According to HSE06, the point defect Cd(Zn) (10-fold site) in Zn10Cu2Zr in P-1 (sublattice concentration 1/20) has a substitution energy E_sub of 0.7 eV.